r²SCAN gives an O atom (of a hydroxyl; neighbours Ga at 1.91 Å (which has 4 O), Zn at 2.01 Å (4 O), In at 2.41 Å (6 O); H at 0.996 Å; 1.0 Å from the defect) at interstitial H (charge +1; as a hydroxyl; nearest metals Zn at 2.4 Å, Ga at 2.5 Å, Ga at 2.5 Å, In at 2.6 Å and In at 3.0 Å) in InGaZnO4 (amorphous, low density, 5.53 g/cm³) (remark: such values missed their lab check; a learned potential made the glass) a ¹⁷O quadrupole coupling C_Q (eQV_zz/h) of -5.11 MHz and an asymmetry parameter η of the electric field gradient tensor of 0.72.